DFT results

[vdW-DF3-opt2] B₄BiN₄ [No. 14]: energy of formation = -1.20 eV/atom
[r²SCAN] Ni₃W [No. 139]: energy of formation = -0.04 eV/atom
[r²SCAN+U] FeLu₄O₁₀Sb [No. 6]: energy of formation = -3.13 eV/atom
[r²SCAN+rVV10] Zr3MoN5 [P-1]: energy of formation = -1.58 eV/atom
[r²SCAN+rVV10] AgCo2InTe6 [P1]: energy of formation = -0.18 eV/atom
[r²SCAN+rVV10] Nb2SeO6 [C2]: energy of formation = -2.38 eV/atom
[r²SCAN+rVV10] Ni3GaP3 [I4/mmm]: energy of formation = -0.25 eV/atom
[r²SCAN] C₃Mn₂V₄ [No. 123]: energy of formation = -0.43 eV/atom
[r²SCAN] Ca₂O₅Sc₂ [No. 55]: energy of formation = -3.55 eV/atom
[r²SCAN] Ba₂O₆PtSi [No. 70]: energy of formation = -2.40 eV/atom
[r²SCAN] Sr3Tm2Si5 [Cmcm]: energy of formation = -0.48 eV/atom
[r²SCAN+rVV10] Zr3O7 [P-1]: energy of formation = -3.36 eV/atom